Ga2Zr4CN [P-3m1, #164] / HSE12s (remark: doubtful: the average over energy may be far from the value at the Fermi level itself, and can even change the other way) / density of states within about 0.2 eV of the Fermi level: 0.292 states/eV per atom
BeCdGe2Bi4 [I-4, #82] / HISS / density of states within about 0.2 eV of the Fermi level: 0.023 states/eV per atom